Computed values

We ran r2SCAN on YSn3 in contact with BAs(001) and found that its interface energy per unit area is -0.04 J m-2.

We ran r2SCAN+rVV10 on hexagonal Ti2AlC(0001) on a cubic BP(110) substrate and found that its shortest interfacial contact distance is 2.20 Å and its interface dipole Δ is -0.54 eV.

We ran r2SCAN+rVV10 with dielectric-dependent hybrid r2SCAN band edges on the tetragonal CuGaTe2(110)/cubic CdSe(110) interface and found that its valence band offset (CuGaTe2 relative to CdSe) is 1.38 eV.

When the rhombohedral CdCN2(11-20)/perovskite CaSnO3(001) interface is calculated with r2SCAN+rVV10 with HSE06 band edges, the valence band offset (CdCN2 relative to CaSnO3) is 1.29 eV and the conduction band offset (CdCN2 relative to CaSnO3) is 0.68 eV.